Computed values

1. β-Si3N4(0001) with 6.0 NH2/nm² and 6.0 NH/nm², band of the symmetric C-H stretch of CH3 bonded to C (2 modes per cell) at the reacting site after the step Ru(dmbd)(CO)3 → Ru(dmbd)(CO)2* + CO (dmbd = 2,3-dimethylbutadiene), computational cell 1.5 nm² in area: rev-vdW-DF2 (remark: not checked against measurements; the product may have lower forms) integrated IR absorption intensity per cell, polarised along the surface normal 13 km/mol
2. SiO2(101) (α-cristobalite, 4.9 single silanols/nm²), band of the O-H stretch of OH bonded to Hf (the 3rd highest in wavenumber of 3 such; one mode per cell) at the reacting site after the step O-Hf(NEtMe)(OH)2* + H2O → O-Hf(OH)3* + HNEtMe (earlier: Hf(NEtMe)4 binds at O-H and loses NEtMe as HNEtMe, then H2O replaces the grafted group's NEtMe with OH, releasing HNEtMe (twice)), computational cell 1.6 nm² in area: rev-vdW-DF2 (remark: the product may have lower forms) average length of the bonds undergoing the stretching vibration 0.973 Å
3. H interstitial near the SiO2–Ge(001) interface, 1.0 Å inside a-SiO2 from interface 2, O coordination number 1 (q = +1) and 1 (q = -1): HSE06 (remark: one site in one model; includes a wider rearrangement of the stack; the H stays a proton, with its electrons on the stack's own atoms; this method missed its lab check) defect level (0/-1) above EV of germanium 0.57 eV, trap level depth Ec − Et for the 0/-1 transition, relative to Ec of germanium 0.10 eV, E(0/-1) − EV, with EV of amorphous SiO2 4.30 eV, CTL (0/-1) depth below the a-SiO2 CBM 3.17 eV
4. atomic H adsorbed on Al-terminated D023-ZrAl3(110): r2SCAN+rVV10//rev-vdW-DF2 (remark: the same calculation in rev-vdW-DF2 missed its lab check) formation energy with H2(g) as the reference state -0.32 eV
5. indium gallium zinc oxide (InGaZnO4) [P2/m, no. 10], technetium-for-gallium substitution, Ga and Zn ordered in rows, charge +1, spin 3/2, about Cs symmetry, nucleus: O with 1 Tc at 1.89 Å and 2 Zn at 2.02 Å, 1.89 Å from the atom with the most spin: PBEsol on HSE06 geometries ¹⁷O A_iso -1.39 MHz, ¹⁷O dipolar hyperfine coupling T (A∥ = a_iso + 2T) 5.13 MHz, oxygen-17 quadrupole coupling constant (QCC) -4.66 MHz, Voronoi atomic spin population ρ 0.156 electrons
6. amorphous In-Ga-Zn oxide (In:Ga:Zn = 1:1:2), O atom (neighbours Ga at 1.86 Å (which has 4 O), Zn at 2.00 Å (4 O), Zn at 2.04 Å (5 O), Zn at 2.09 Å (5 O)), defect-free, quenched sample 6, 1 eV broadening, energy scale calibrated to ZnO's measured peak: r2SCAN with a full core hole (remark: such values missed their lab check; a learned potential made the glass) O K-edge XANES onset energy at σ = 0.25 Mb 532.64 eV, O K-edge absorption centroid position in the 528–548 eV window 538.70 eV, O K-edge XANES peak energy (peak 1 of 2) 535.3 eV, O K-edge photoabsorption peak location (no. 2 of 2) 536.8 eV
7. adsorbate-free (100) surface of Si0.5Ge0.5 with p(2×2)-ordered tilted dimers, N atom (bonded to 2 C and Si, and to Si of the surface) of intact adsorbed SiMe3(NMe2), surface coverage 0.82 nm⁻²: r2SCAN on r2SCAN+rVV10 geometries (remark: one random arrangement of the alloy) Bader charge on N in the ground state -1.59 e, Bader charge on core-ionised N, counting the hole's positive charge -1.38 e, Bader electrons gained by the adsorbate upon core-hole creation (overestimates the charge transfer) 0.21
8. Al2 La1 [Fd-3m, no. 227], vacancies created by randomly removing La atoms, 18% of La sites, equivalent to 5.9 per 100 total lattice sites: PBEsol d_min(La–La) 3.38 Å, smallest separation between any lanthanum atom and its nearest aluminum neighbour 3.15 Å, d_min(Al–Al) 2.73 Å
9. W on Ga's site with added H near the interface of amorphous Al2O3 on β-Ga2O3(-201), β-Ga2O3, 0.3 Å from interface 1: r²SCAN (remark: one site in one model; the passivant doesn't stay bonded at the defect; not checked against measurements) (+4/+3) defect level above EV of β-Ga2O3 1.90 eV, (+3/+1) defect level above EV of β-Ga2O3 2.43 eV
10. rock-salt lead monoselenide [Fm-3m, no. 225], zinc-for-lead substitution: DD-RSH-CAM nearest-neighbour distance dNN of Zn (neighbour: Se), charge 0 2.56 Å, magnitude of the Zn displacement from its lattice site for defect charge 0 0.62 Å
11. IrSi [Pnma], Au migration by the vacancy mechanism, on Ir's site, paired with a vacancy of Ir, axes b < a < c, rich limits set by the pure elements or spontaneous vacancies, ignoring other compounds: r²SCAN (remark: this method missed its lab check; an upper bound; diffusion in real samples may be far faster) Ea for diffusion, equilibrium cv, Ir-rich 4.97 eV, Ea for diffusion, equilibrium cv, Si-rich 3.51 eV
12. columbium (Nb) [Im-3m, no. 229], B at a vacancy trap site, B neighboring 11 Nb, incl. vacancy formation, μ_B from B2H6 with H2 as product: PBEsol on rescaled r2SCAN geometries (remark: not checked against measurements) energy of solution ΔE_sol (ZPE not included) 1.46 eV, ΔE_sol (with r2SCAN ZPE correction) 1.06 eV
13. initially adsorbate-free Al(110) slab with F added at an areal density of 13.3 nm⁻², recoil ejection of F from the surface, outermost F coordinated to 1 Al of the surface, one run after a 9.392 eV kick straight out along the normal, lateral cell area 0.90 nm², 0 K: r2SCAN molecular dynamics potential energy gain after 59.7 fs 6.70 eV
14. wurtzite zinc monoxide [P63mc, no. 186], complex formed by a silver-for-zinc substitution and an interstitial lithium atom, charge 0, atom: Li with 3 O at 1.84 to 1.98 Å, 5 Zn at 2.42 to 2.64 Å and 1 Ag at 2.51 Å, part of the defect: r2SCAN ΔSCF (remark: such values missed their lab check, which had only other elements) Li 1s BE shift referenced to the lithium-on-zinc defect with charge -1 1.75 eV, Li 1s BE shift due to initial-state effects, relative to the Li-on-Zn defect at q = -1 2.16 eV, final-state contribution to the Li 1s core-level shift relative to Li on the Zn site in charge state -1 -0.41 eV
15. decomposition of surface-bound CHCHC to surface-bound CHC and CH on silicon-terminated Mo5Si3(110): harmonic transition-state theory on RPBE//rev-vdW-DF2 200 °C forward rate constant, log10(k/s⁻¹) 5.0, 300 °C forward rate constant, log10(k/s⁻¹) 6.4, 400 °C forward rate constant, log10(k/s⁻¹) 7.5, log10 of the reverse reaction rate per site in s⁻¹ at unit coverages and 300 °C 5.9
16. rearranged form of bare monoclinic ZrO2(001), after replacing 5.6 O per nm² by S, periodic surface cell, 1.07 nm² in area: r2SCAN+rVV10 (remark: a rebuilt layer, which a real surface needn't reach) average Bader charge on added S atoms coordinated to 2 Zr -1.10 e, mean S-Zr bond distance for added S coordinated to 2 Zr 2.482 Å